FeKAs₂O₇ (P2₁/c) by r2SCAN+U => net magnetization 0.00 μB per atom
B1 hafnium(III) nitride by r2SCAN+rVV10 => net magnetization 0.00 μB per atom
Rh (P-62m) by r2SCAN => net magnetization 0.00 μB per atom
TlSc8Se3S9 (Cm) by r2SCAN => net magnetization 0.00 μB per atom
NaHf4Nb6Sn4C8 (P2/m) by r2SCAN => net magnetization 0.00 μB per atom
Ru₄CuPb₃O₁₄ (R3̄m) by PBEsol => net magnetization 0.00 μB per atom
Ni₂Si₃ (P6₃/mmc) by r2SCAN => net magnetization 0.00 μB per atom
Zn₄CuYSr₃Na₂Si₅ (R3m) by r2SCAN+rVV10 => net magnetization 0.00 μB per atom